- BaKSb (No. 157): SCAN calculated largest E$_{g}$ near the Fermi energy 0.982 eV, calculated gap between the highest occupied and lowest unoccupied levels 0.982 eV